Simulation summary

## gas-phase ligand-exchange reaction ZnCl2 + AlI3 → ZnClI + AlClI2
ωB97X-D3(BJ) results
length of the newly formed Zn–I bond in the first product: 2.39 Å
Mayer bond order (MBO) of the newly formed Zn–I bond in the first product: 1.20
first product's Hirshfeld charge on zinc: 0.49 e